{"compound": "wurtz-stannite Cu2HgSiSe4", "system": "tellurium incorporated on the mercury sublattice, 1/4 substitution", "method": "r²SCAN+D4", "remark": "doubtful: it includes the strain energy of another functional's geometry", "substitution energy [eV]": 1.9}
{"compound": "monoclinic ZrS3", "space_group": "P2_1/m, #11", "system": "cobalt incorporated on the zirconium sublattice, 1/8 substitution", "method": "r²SCAN+rVV10", "substitution energy [eV]": 6.3}
{"compound": "orthorhombic MoPt2Si3", "space_group": "Pmc2_1, #26", "system": "palladium incorporated on the platinum sublattice (10-fold site), 1/8 substitution", "method": "optPBE-vdW", "remark": "doubtful: it includes the strain energy of another functional's geometry", "substitution energy [eV]": 0.2}
{"compound": "tetragonal Nb2Pd9Bi", "space_group": "P4/mmm, #123", "system": "tantalum incorporated on the niobium sublattice, 1/4 substitution", "method": "r2SCAN meta-GGA", "substitution energy [eV]": -0.2}
{"compound": "tetragonal Ta3W4Cr", "space_group": "P4/mmm, #123", "system": "vanadium incorporated on the tungsten sublattice (14-fold site), 1/16 substitution", "method": "HSE06 hybrid DFT", "substitution energy [eV]": 0.1}
{"compound": "monoclinic In2Ga2Al3As7", "space_group": "Cm, #8", "system": "cadmium incorporated on the aluminum sublattice (site 3 of 3), 1/9 substitution", "method": "SevenNet-l3i5 (machine-learned potential)", "substitution energy [eV]": 0.7}
{"compound": "Zr4N", "space_group": "Pm-3m", "system": "S substituting for N, 1 in 8", "method": "SevenNet-0 (machine-learned potential)", "substitution energy [eV]": 1.8}
{"compound": "Sc3In7", "space_group": "P-1", "system": "Nb substituting for Sc (next to 10 In and 2 Sc), 1 in 9", "method": "HSE06 hybrid DFT", "substitution energy [eV]": 1.3}
{"compound": "tetragonal CdGa2SnAs4", "space_group": "I-42m, #121", "system": "lead incorporated on the tin sublattice, 1/5 substitution", "method": "r2SCAN meta-GGA", "substitution energy [eV]": 0.6}
{"compound": "cristobalite SiO2", "space_group": "P4_12_12, #92", "system": "cadmium incorporated on the silicon sublattice, 1/8 substitution", "method": "r²SCAN+rVV10", "substitution energy [eV]": 11.0}
{"compound": "tetragonal SrLa3Zn2", "space_group": "P4/mmm, #123", "system": "aluminum incorporated on the zinc sublattice, 1/8 substitution", "method": "GGA-PBEsol", "substitution energy [eV]": -0.2}
{"compound": "Ca3Sc3ZnS8", "space_group": "R-3m", "system": "Te substituting for S (6-fold site), 1 in 16", "method": "GGA-PBEsol", "substitution energy [eV]": 2.3}
{"compound": "monoclinic ordered Ba2AuAs0.5P0.5", "space_group": "P2/m, #10", "system": "silicon incorporated on the phosphorus sublattice, 1/4 substitution", "method": "GGA-PBEsol", "substitution energy [eV]": 2.5}
{"compound": "rhombohedral Ba6IrPt2", "space_group": "R-3, #148", "system": "yttrium incorporated on the barium sublattice, 1/24 substitution", "method": "GGA-PBEsol", "substitution energy [eV]": -0.2}
{"compound": "NaCl-type ScS", "system": "carbon incorporated on the sulfur sublattice, 1/16 substitution", "method": "GGA-PBEsol", "substitution energy [eV]": 2.1}
{"compound": "trigonal Hf2Ti3N4", "space_group": "P-3m1, #164", "system": "manganese incorporated on the titanium sublattice (3-fold site), 1/12 substitution", "method": "r²SCAN+rVV10", "substitution energy [eV]": 1.5}
{"compound": "trigonal Ti2HfCN2", "space_group": "P-3m1, #164", "system": "oxygen incorporated on the nitrogen sublattice (site 3 of 3), 1/16 substitution", "method": "HSE06 hybrid DFT", "substitution energy [eV]": -1.3}
{"compound": "tetragonal FrKAu4P2", "space_group": "I-4m2, #119", "system": "cadmium incorporated on the gold sublattice, 1/16 substitution", "method": "HSE06 hybrid DFT", "remark": "doubtful: it includes the strain energy of another functional's geometry", "substitution energy [eV]": 1.4}
{"compound": "GeP", "system": "arsenic incorporated on the phosphorus sublattice in a sheet, 1/18 substitution", "method": "DFT-LDA", "remark": "doubtful: it includes the strain energy of another functional's geometry", "substitution energy [eV]": 0.0}
{"compound": "trigonal ScNi6Si6", "space_group": "P-31m, #162", "system": "manganese incorporated on the nickel sublattice, 1/18 substitution", "method": "GGA-PBEsol", "substitution energy [eV]": 0.4}
{"compound": "WC-type NbN", "system": "lutetium incorporated on the niobium sublattice, 1/18 substitution", "method": "MACE-MPA-0 (machine-learned potential)", "substitution energy [eV]": 0.2}
{"compound": "hP12-WB2", "space_group": "P63/mmc", "system": "Ni substituting for W, 1 in 16", "method": "N12", "remark": "doubtful: it includes the strain energy of another functional's geometry", "substitution energy [eV]": 1.3}
{"compound": "1T-HfS2", "space_group": "P-3m1", "system": "Ga substituting for Hf, 1 in 9", "method": "r²SCAN+D3(BJ)-ATM", "substitution energy [eV]": 5.1}
{"compound": "defect stannite ZnGa2Se4", "system": "germanium incorporated on the gallium sublattice, 1/10 substitution", "method": "SevenNet-l3i5 (machine-learned potential)", "substitution energy [eV]": 1.0}